Computed values

Compound; Symmetry; Theory; Result
Na3IrH6; P21/c; r2SCAN meta-GGA; E_f -0.45 eV atom⁻¹
CaZnPb; P63mc, no. 186; r2SCAN meta-GGA; "ρ_calc 6.98 g/cm3; E_hull (compound itself excluded from the hull) -14 meV per atom; cohesive energy (E_coh) 2.62 eV atom⁻¹; total DOS at the Fermi energy 0.10 per eV per atom"
yttrium metaborate; Ibam, no. 72; r²SCAN, of the electrons alone, at long wavelengths; "birefringence 0.041; refractive index n 1.752"
magnesium monohydride; P-3m1, no. 164; r2SCAN meta-GGA; E_f 0.01 eV atom⁻¹